DFT results

Task: estimate the PBEsol + transition-state theory with r2SCAN vibrations result for HfSi2 (space group Cmcm) (0.2 at.% excess Hf) (remark: the same calculation in r2SCAN missed its lab check on diffusion in compounds; a lower path may exist).
Answer: activation energy for net-transport (not tracer) diffusion of Hf along the b axis at 300 °C 2.68 eV, log10 D_Hf (cm²/s) at 100 °C, ∥ b, net transport, not tracer -42.7, log10 D_Hf (cm²/s) at 300 °C, ∥ b, net transport, not tracer -30.0 and log10 D_Hf (cm²/s) at 400 °C, ∥ b, net transport, not tracer -26.5